Task: estimate the HSE06+D3(BJ) result for an O vacancy near the interface of amorphous HfO2 on monolayer WSe2 (4.2 Å into the amorphous HfO2 from interface 2, at a site bonded to 3 Hf) (remark: one site in one model; one charge is only metastable; a nearby site is lower; a lower state of another sort isn't counted; a lower structure may be missing; this method missed its lab check).
Answer: ε(+2/+1) − E_VBM (monolayer WSe₂) 2.06 eV, transition level below conduction band of monolayer WSe2 (+2/+1) -0.31 eV, Fermi level above the amorphous HfO₂ VBM at which charge states +2 and +1 have equal formation energy 4.36 eV and E_C − E_t (+2/+1, a-HfO₂) 1.19 eV

Q: What does r²SCAN+rVV10 give for an O dangling bond (backed by one Al) near the interface of amorphous Al2O3 on monolayer WSe2 (1.2 Å into the amorphous Al2O3 from interface 2) (remark: one site in one model; one charge is only metastable; not converged with the cell's size; the same calculation in HSE06 missed its lab check)?
A: The ε(+1/0) − E_VBM (monolayer WSe₂) is -1.14 eV.